Calculated properties

Task: estimate the HSE06-D3(BJ)//r2SCAN+rVV10 with a ωB97M-V cluster correction result for the etch step (*O)2SiF2 + CF3(g) → (*O)SiF2(CF3) + *O• (CF3• breaking the Si-O back bond, from the Si side; once the site has reacted with 1 HF) on low-cristobalite SiO2(101) surface with 4.9 F per 100 Å² (1.63 nm² slab model) (remark: not checked against measurements).
Answer: initial-state adsorption energy Ead (negative for binding) -0.16 eV and product energy relative to the separated reactants 2.19 eV